Calculated properties

With PBE0-D3(BJ) on a saddle from the learned potential OrbMol-v2, we obtain for the gas-phase formation of Ga(C₂H₅)₂(CH₃) and In(C₂H₅)(CH₃)₂ from Ga(C₂H₅)₃ and In(CH₃)₃ via ligand exchange (remark: not checked against measurements; DFT didn't confirm this saddle) a singlet TS electronic energy with respect to the isolated reactants of -43.4 kJ mol⁻¹.
Calculations on the gas-phase oxidative addition Ir(CH2CHCH2)(CO)3 + H2 → IrH2(CH2CHCH2)(CO)3 with ωB97M-V on a saddle from the learned potential OrbMol-v2 (remark: not checked against measurements; DFT didn't confirm this saddle) yield an electronic energy of the transition state for step 1 of 2 on the singlet pathway relative to the separated reactants of 58.8 kJ mol⁻¹ and an electronic energy of the transition state for step 2 of 2 on the singlet pathway relative to the separated reactants of 44.6 kJ mol⁻¹.
Calculations on the gas-phase ligand exchange IrF6 + Al(N(CH3)2)3 → Ir(N(CH3)2)F5 + Al(N(CH3)2)2F with ωB97M-V on a saddle from the learned potential OrbMol-v2 (remark: not checked against measurements; DFT didn't confirm this saddle; strong spin-orbit coupling is left out) yield a transition-state electronic energy relative to the separated reactants (quartet path, step 1 of 2) of -322.5 kJ/mol and a transition-state electronic energy relative to the separated reactants (quartet path, step 2 of 2) of -311.8 kJ/mol.
Calculations on the protolytic elimination of HCl from Nb(OH)₃Cl₂ + H₂O to form Nb(OH)₄Cl in the gas phase with PW6B95-D3(BJ) on a saddle from the learned potential OrbMol-v2 (remark: not checked against measurements; DFT didn't confirm this saddle) yield an electronic energy of the transition state for step 2 of 2 on the singlet pathway relative to the separated reactants of 2.8 kJ mol⁻¹.
With ωB97M-V on a saddle from the learned potential OrbMol-v2, we obtain for the gas-phase reaction WF6 + Si(OH)3(Si(OH)3) → W(Si(OH)3)F5 + SiF(OH)3 (second reactant: a molecular model of an oxygen vacancy, which is an Si-Si bond; surface modeled: silica) (remark: not checked against measurements; DFT didn't confirm this saddle) a singlet TS electronic energy with respect to the isolated reactants of 117.8 kJ mol⁻¹.
With PW6B95-D3(BJ) on a saddle from the learned potential OrbMol-v2, we obtain for the formation of SiHCl₂ and HF from SiH₂Cl₂ and a free F atom via gas-phase abstraction (remark: not checked against measurements; DFT didn't confirm this saddle) a saddle-point electronic energy relative to the reactant asymptote on the doublet potential energy surface of -4.8 kJ mol⁻¹.
With ωB97M-V on a saddle from the learned potential OrbMol-v2, we obtain for the gas-phase oxidative addition Ir(EtCp)(CO) + CH4 → IrH(EtCp)(CH3)(CO) (remark: not checked against measurements; DFT didn't confirm this saddle; strong spin-orbit coupling is left out) an electronic energy of the transition state for step 2 of 2 on the singlet pathway relative to the separated reactants of -64.9 kJ mol⁻¹.
Calculations on the gas-phase ligand exchange Pt(MeCp)(CH3)3 + GeH4 → PtH(MeCp)(CH3)2 + GeH3CH3 with ωB97M-V on a saddle from the learned potential OrbMol-v2 (remark: not checked against measurements; DFT didn't confirm this saddle) yield a singlet TS electronic energy with respect to the isolated reactants of 148.0 kJ mol⁻¹.
Calculations on the gas-phase abstraction Ru(CH3)Cp(CO)2 + O → Ru(CH2)Cp(CO)2 + OH with PBE0-D3(BJ) on a saddle from the learned potential OrbMol-v2 (remark: not checked against measurements; DFT didn't confirm this saddle) yield a triplet-path energy of transition state 2 of 2 relative to the isolated reactants (electronic, no ZPE) of -25.0 kJ mol⁻¹.
Calculations on the protolytic elimination of HF from IrF₆ + H₂O₂ to form Ir(OOH)F₅ in the gas phase with ωB97M-V on a saddle from the learned potential OrbMol-v2 (remark: not checked against measurements; DFT didn't confirm this saddle; strong spin-orbit coupling is left out) yield a saddle-point electronic energy relative to the reactant asymptote on the doublet potential energy surface of 70.4 kJ mol⁻¹.
With r2SCAN-D4 on a saddle from the learned potential OrbMol-v2, we obtain for the gas-phase insertion Pt(CH3)3Cp + SiCl2 → Pt(SiCl2CH3)(CH3)2Cp (remark: not checked against measurements; DFT didn't confirm this saddle) a singlet TS electronic energy with respect to the isolated reactants of 40.9 kJ mol⁻¹.
With PW6B95-D3(BJ) on a saddle from the learned potential OrbMol-v2, we obtain for the homogeneous gas reaction GeCl₂ + GeH₃ → GeCl + GeH₃Cl (abstraction route) (remark: not checked against measurements; DFT didn't confirm this saddle) a saddle-point electronic energy relative to the reactant asymptote on the doublet potential energy surface of -19.4 kJ mol⁻¹.
With PBE0-D3(BJ) on a saddle from the learned potential OrbMol-v2, we obtain for the gas-phase formation of CuCl and TiCl₃I from CuI and TiCl₄ via ligand exchange (remark: not checked against measurements; DFT didn't confirm this saddle) an electronic energy of the transition state for step 1 of 2 on the singlet pathway relative to the separated reactants of -58.6 kJ mol⁻¹.
With r2SCAN-D4 on a saddle from the learned potential OrbMol-v2, we obtain for the gas-phase oxygen transfer Cu(acac) + N2O → CuO(acac) + N2 (acac: acetylacetonate) (remark: not checked against measurements; DFT didn't confirm this saddle; a far lower saddle may exist) a singlet TS electronic energy with respect to the isolated reactants of 75.1 kJ mol⁻¹.
Calculations on the formation of MoH(GeH₃)(CO)₅ from Mo(CO)₅ and GeH₄ by gas-phase oxidative addition with r2SCAN-D4 on a saddle from the learned potential OrbMol-v2 (remark: not checked against measurements; DFT didn't confirm this saddle) yield an electronic energy of the transition state for step 2 of 2 on the singlet pathway relative to the separated reactants of 190.6 kJ mol⁻¹.